Compound	Space group	System	Method	Remark	Result
monoclinic Co3Ni2Mn	C2/m, monoclinic	-	MEAM (force field)	without LO-TO splitting	highest zone-center phonon 291 cm⁻¹
rhombohedral Ru6Ir	R-3m, rhombohedral	-	r2SCAN+rVV10	-	computed band gap 0.00 eV
Rh2Ga2Sn	P-3m1	-	HSE06 hybrid DFT	doubtful	elastic constant C33 265.3 GPa
tetragonal Rh2SrSiGe	I4mm, tetragonal	-	SCAN	doubtful: it includes the strain energy of another functional's geometry	formation energy -0.96 eV per atom
trigonal PdCo5	P-3m1, trigonal	-	r2SCAN meta-GGA	-	volume 11.6 Å³ per atom
Hf3C2Sb	P63/mmc	-	SevenNet-l3i5 (machine-learned potential)	-	volume 16.0 Å³ per atom
tetragonal Al2Ba2O5	P4/mmm, tetragonal	at a pressure of 5 GPa	HSE06 hybrid DFT	-	electron effective mass 0.66 electron masses
SrCaMg2Cu4	P4/mmm	-	DFT (PBEsol)	-	volume 19.3 Å³ per atom